{"compound": "clean Ru(0001)", "system": "ordered monolayer of the phosphonic acid C4H11O3P (R-PO(OH)2 → RPO3* + H2, R = butyl), 4.54 molecules per nm², 2 per cell", "method": "optB88-vdW on rev-vdW-DF2 geometries", "remark": "this kind of calculation missed its lab check; such changes were mostly too negative; noisy by about 0.05 eV", "change in work function on coating [eV]": -1.16}
{"compound": "unmodified HfO2(001) in the monoclinic phase", "system": "ordered monolayer of the sulfonic acid C4H10O3S (R-SO3H → RSO3* + H*, R = butyl, H* on a surface anion), 2.53 molecules per nm², 2 per cell", "method": "BEEF-vdW on rev-vdW-DF2 geometries", "remark": "this kind of calculation missed its lab check; such changes were mostly too negative; includes a rearrangement of the surface", "change in work function on coating (the step in the vacuum level, with no band bending) [eV]": -1.35}
{"compound": "adsorbate-free α-Al2O3(0001)", "system": "ordered monolayer of the sulfonic acid C8H18O3S (R-SO3H → RSO3* + H*, R = octyl, H* on a surface anion), 3.41 molecules per nm², 2 per cell", "method": "rev-vdW-DF2", "remark": "this kind of calculation missed its lab check; such changes were mostly too negative", "change in work function on coating (the step in the vacuum level, with no band bending) [eV]": -0.03}
{"compound": "unmodified ZrO2(-111) in the monoclinic phase", "system": "ordered monolayer of the alcohol C18H38O (R-OH → RO* + H*, R = octadecyl, H* on a surface anion), 2.25 molecules per nm², 1 per cell", "method": "optB88-vdW on rev-vdW-DF2 geometries", "remark": "this kind of calculation missed its lab check; such changes were mostly too negative", "change in work function on coating (the step in the vacuum level, with no band bending) [eV]": -0.54}